r2SCAN+rVV10 run on trigonal Sb₂Te(0001) deposited on tetragonal CuGaTe₂(110) finished: shortest interatomic distance across the interface = 2.87 Å, interface dipole = -0.47 eV
r2SCAN+rVV10 run on R-3m MoB2(10-14) on P-4m2 AlGaAs2(100) [zincblende (110)] finished: shortest interatomic distance across the interface = 2.11 Å, interface dipole = 0.33 eV
r2SCAN+rVV10 run on cubic SrTiO₃(100) deposited on cubic Si(100) finished: shortest interatomic distance across the interface = 1.73 Å, interface dipole = -3.86 eV
r2SCAN+rVV10 run on tetragonal TaO₂(101) deposited on cubic ScPtSb(110) finished: shortest interatomic distance across the interface = 2.04 Å, interface dipole = 0.26 eV